Computed values

polar orthorhombic (Pca21) ZrO₂ with Lu on 3.12% of the cation sites and Ta on 3.12% of the cation sites (σ = 0, single SQS configuration, Zr₃₀LuTaO₆₄) was studied in r2SCAN+rVV10, where its O effective coordination number equals 3.4 and its average bond length lav of O equals 2.142 Å.